DFT results

According to r2SCAN+D3(BJ), neutral V_Pd (site 3 of 3) in Cu3 Pd5 [Cmmm] (supercell of 32 atoms, under palladium-rich conditions) has an energy of formation of 1.5 eV.
At the optB88-vdW level, a neutral Nb-on-Mo antisite (next to 6 As, 3 Mo and 2 Nb) in NbMo3As6 [Cm] (30-atom cell, from the pure elements) (remark: doubtful: it includes the strain energy of another functional's geometry) shows an energy of formation of -0.4 eV.
According to HSE06 hybrid DFT, a neutral Sn-on-Te antisite (next to 2 Ba and 4 Sn) in BaSn2Te3 [Pmc21] (24-atom cell, from the pure elements) (remark: doubtful: it includes the strain energy of another functional's geometry) has an energy of formation of 2.4 eV.
At the DFT-LDA level, neutral S_Te (site 1 of 2) in S1 Te2 Zn3 [P6_3mc] (pure-element reservoirs, 36-atom supercell) (remark: doubtful: it includes the strain energy of another functional's geometry) shows an energy of formation of -0.9 eV.
At the DFT (PBEsol) level, neutral Sb_In in Ag1 Au2 In1 Sb1 [P3m1] (pure-element reservoirs, 30-atom supercell) shows an energy of formation of 0.4 eV.
According to HSE06 hybrid DFT, neutral V_Cd (site 2 of 3) in Cd5 Mg1 Te6 [P-4m2] (pure-element reservoirs, 24-atom supercell) (remark: doubtful: it includes the strain energy of another functional's geometry) has an energy of formation of 3.5 eV.
According to HSE06 hybrid DFT, a neutral O vacancy (site 5 of 6) in Rb3VCO8 [Cm] (26-atom cell, from the pure elements) has an energy of formation of -0.1 eV.
At the HSE06 hybrid DFT level, neutral V_S in Au2 Cs2 S4 Sn1 [Fddd] (pure-element reservoirs, 36-atom supercell) (remark: doubtful: it includes the strain energy of another functional's geometry) shows an energy of formation of 1.5 eV.
At the HSE06 hybrid DFT level, neutral Ga_In (site 1 of 7) in ordered In0.875Ga0.125As0.625Sb0.375 [R3m] (pure-element reservoirs, 48-atom supercell) (remark: doubtful: it includes the strain energy of another functional's geometry) shows an energy of formation of 0.1 eV.
At the r2SCAN meta-GGA level, a neutral Te interstitial in Ag2Te3Mo3O16 [C2] (24-atom cell, from the pure elements) (remark: doubtful) shows an energy of formation of 3.9 eV.
According to DFT (PBEsol), neutral V_Mn (3-fold site) in C2 Mn3 Zn1 [P6_3/mmc] (pure-element reservoirs, 48-atom supercell) has an energy of formation of 2.1 eV.
At the DFT (PBEsol) level, a neutral P-on-Cu antisite in UCu2P2O10 [C2/m] (30-atom cell, from the pure elements) shows an energy of formation of -0.5 eV.
According to r2SCAN+D3(BJ), neutral V_Br in Ag2 Br6 Rh1 [P-31m] (pure-element reservoirs, 27-atom supercell) has an energy of formation of 1.6 eV.
At the AM05 level, neutral V_Au (site 2 of 2) in Au1 Cl4 K1 [P2_1/c] (pure-element reservoirs, 24-atom supercell) (remark: doubtful: it includes the strain energy of another functional's geometry) shows an energy of formation of 2.6 eV.
According to DFT (PBEsol), neutral V_Nb in Nb1 Pd9 Ti2 [P4/mmm] (pure-element reservoirs, 48-atom supercell) has an energy of formation of -0.2 eV.
According to DFT (PBEsol), neutral O_i in C4 Hf5 N1 [C2/m] (pure-element reservoirs, 30-atom supercell) has an energy of formation of 1.2 eV.
At the r2SCAN+SOC level, neutral V_Sn (4-fold site) in Ag1 Rh4 Sn3 Sr2 [P-4m2] (pure-element reservoirs, 30-atom supercell) (remark: doubtful: it includes the strain energy of another functional's geometry) shows an energy of formation of 2.8 eV.
According to GAM, neutral V_Sc in Al3 Mn1 Sc3 Si2 [P31m] (pure-element reservoirs, 27-atom supercell) (remark: not the ground state; doubtful: it includes the strain energy of another functional's geometry) has an energy of formation of 4.2 eV.
At the DFT (PBEsol) level, neutral Hf_Ge in Ge3 Hf1 P1 Rh6 [P-6m2] (pure-element reservoirs, 33-atom supercell) shows an energy of formation of 0.8 eV.
At the HSE06 hybrid DFT level, a neutral Pd vacancy in Y2IrPdC [P4/mmm] (40-atom cell, from the pure elements) (remark: doubtful: it includes the strain energy of another functional's geometry) shows an energy of formation of 1.7 eV.
At the DFT-LDA level, neutral Zn_i in Ba3 Mg2 Zn1 [P4/mmm] (pure-element reservoirs, 24-atom supercell) (remark: doubtful: it includes the strain energy of another functional's geometry) shows an energy of formation of 0.8 eV.
According to BLYP, a neutral N vacancy (next to 2 Al, 1 Ga and 3 Sc) in Sc2GaAlN4 [C2/m] (32-atom cell, from the pure elements) (remark: doubtful: it includes the strain energy of another functional's geometry) has an energy of formation of 3.4 eV.
At the MACE-MPA-0 (machine-learned potential) level, neutral V_S (site 2 of 4) in Mg1 S4 Se2 Zn5 [P3m1] (pure-element reservoirs, 36-atom supercell) shows an energy of formation of 3.7 eV.
At the DFT-LDA level, neutral Al_Zr in Al8 Ni1 Zr2 [P4/mmm] (pure-element reservoirs, 33-atom supercell) (remark: doubtful: it includes the strain energy of another functional's geometry) shows an energy of formation of 2.3 eV.